Computed values

Zn3BeO4 in Pmn21; r²SCAN+rVV10; shear modulus μ: 59 GPa; Young's modulus: 159 GPa
α-quartz silica; DFT-r2SCAN; shear modulus μ: 44 GPa; Young's modulus: 96 GPa [lab value: shear modulus 45.6 GPa (quartz), Young's modulus 75.8 GPa (quartz, single crystal, whisker, 2-10 micron)]